Crystal, Case, Functional, Remark, Result
perovskite CaTiO3 with 1 Mg for Ti and 1 O vacancy in 8 formula units, "lowest arrangement found, stress-free, space group P1, pseudocubic axes a ≤ b ≤ c", DFT-PBEsol, not checked against measurements, lattice constant a 3.804 Å; lattice constant b 3.818 Å; lattice constant c 3.821 Å; volume per formula unit 55.48 Å³; mean bond angle at the anions that join octahedra 153.5 degrees; largest deviation of a cell angle from 90° 1.1 degrees
pair of neutral He and B atoms in vacuum, "lowest-energy electronic solution found, vs. two non-interacting atoms", scalar-relativistic MP2, not checked against measurements, interaction energy (1.2 Å apart) 2.290 eV; interaction energy (1.3 Å apart) 1.824 eV; interaction energy (1.4 Å apart) 1.457 eV; interaction energy (1.5 Å apart) 1.153 eV; interaction energy (1.6 Å apart) 0.901 eV; interaction energy (1.8 Å apart) 0.526 eV
dissociation step WO((CH₃)₃CN)(ad) → WO(ad) + (CH₃)₃CN(ad) on the W(110) slab, -, optB88-vdW//rev-vdW-DF2, the same calculation in rev-vdW-DF2 missed its lab check; an earlier saddle may be higher, activation barrier from the adsorbed reactant 0.98 eV
"lutetium and niobium co-doped tetragonal-phase ZrO₂ (P42/nmc), at 12.5% and 12.5% of cation sites, respectively", "zero pressure, one Zr₂₄Lu₄Nb₄O₆₄ SQS", r²SCAN+rVV10, this method missed its lab check, mean static permittivity (at fixed strain) 36.5; lowest principal static permittivity (at fixed strain) 21.8; middle principal static permittivity (at fixed strain) 41.6; highest principal static permittivity (at fixed strain) 46.0
"SiO₂ (amorphous, 4.1 surface OH per nm²)", "C atom (in a molecule with no bond to the surface; bonded to H, 2 C and Mo; one of 12 alike) of intact adsorbed Mo(C6H6)2, surface concentration Γ = 0.69 nm⁻²", HSE06 ΔSCF on r²SCAN+rVV10 geometries, "not checked against measurements; one small patch, and a learned potential made the glass; the surface is metastable, as it has a lower form", "core-level C 1s binding-energy shift (relative to C bonded to H, 2 C and Mo in gaseous Mo(C6H6)2) 0.11 eV"
the reaction CHNH2* → CHNH* + H* on Ru(10-11), -, r²SCAN+rVV10//rev-vdW-DF2, the same calculation in rev-vdW-DF2 missed its lab check, activation barrier from the adsorbed reactant 0.68 eV
gas-phase dissociation (SiMe2OMe)2O⁻ (in loosely held pieces) → (CH3)2SiOSi(CH3)2OCH3⁻ + OCH3, "parent molecule: 1,3-dimethoxytetramethyldisiloxane", ωB97M-V//ωB97X-D3(BJ), not checked against measurements; the ion is at best metastable, dissociation energy at 0 K 3.63 eV
β-Si₃N₄, "Pd-on-Si substitution, spin state with total moment 2 μB for defect charge 0 and 3 μB for defect charge -1", DD-r²SCAN, the spin is unsure, transition level above valence band (0/-1) 1.72 eV; transition level below conduction band (0/-1) 5.23 eV